DFT results

Si, Si interstitial (Si_i), charge -1, spin 1/2, about C2v symmetry, nucleus: Si with 4 Si at 2.35 to 2.37 Å, 2.95 Å from the atom with the most spin, mean of 4 alike | DD-PBE0 on HSE06 geometries (remark: probably depends on the cell's size; sensitive to the k-mesh; the isotropic part lacks core polarization) | Si-29 contact hyperfine constant: -86.9 MHz | b(²⁹Si) (A∥ = a + 2b): -2.04 MHz
4H-SiC, vacancy–H complex (Vac_Si–H_i), 4H polytype, charge 0, spin 3/2, on the hexagonal site of Si, about C3v symmetry, nucleus: Si with 4 C at 1.85 to 1.89 Å, 1.85 Å from the atom with the most spin, mean of 3 alike | DD-PBE0 on HSE06 geometries (remark: a state with opposed spins is lower; not HSE06's ground state; the isotropic part lacks core polarization) | Si-29 contact hyperfine constant: 9.71 MHz | b(²⁹Si) (A∥ = a + 2b): 0.11 MHz